First-principles data

* Sr2TeSeV4O16 [C2/m], at 3 GPa: DFT-r2SCAN electron band mass 1.16 mₑ
* rhombohedral ScBiS$_{3}$ [R3c, no. 161], +2% biaxial strain in the (0001) plane: DFT-PBEsol (remark: doubtful) electron band mass 0.71 mₑ
* monoclinic Pb₃STeSe [C2/m, #12], -1.2% (100) biaxial strain: DFT (LDA) electron band mass 0.12 mₑ
* monoclinic Zn$_{2}$Si$_{2}$PSb$_{2}$As [C2, no. 5]: DFT-PBEsol electron band mass 0.08 mₑ